Simulation summary

| Crystal | Space group | Case | Method | Remark | Result |
|---|---|---|---|---|---|
| Y2MnS4 | Cmc21 | spins ferromagnetic | PBEsol | - | V/N 21 Å³/atom |
| CoGa<sub>4</sub>Pd<sub>3</sub>Sr<sub>2</sub> | P-4m2, tetragonal | - | LDA | doubtful: it includes the strain energy of another functional's geometry | E<sub>f</sub> -0.6 eV atom⁻¹ |